DFT results

Calculations on yttrium in place of an tantalum atom in amorphous Ta$_4$N (average over sites) with PBEsol on r²SCAN geometries (remark: not checked against measurements; a learned potential made the glass; only 2 sites gave a value; sites were chosen for an easy hop of the host's atom) yield an energy gained on bringing a Ta vacancy from far away to a neighbouring site of 0.85 eV.